Calculated properties

Q: What does HSE06 give for Ca<sub>2</sub>RuH<sub>6</sub> (space group Fm-3m)?
A: The calculated largest energy gap near the Fermi level is 3.904 eV and the calculated electronic gap between occupied and empty levels is 3.904 eV.

Q: What does PBEsol give for ScHfRhCo (110) (space group F-43m) (8.9 Å slab)?
A: The calculated band gap is 0.00 eV.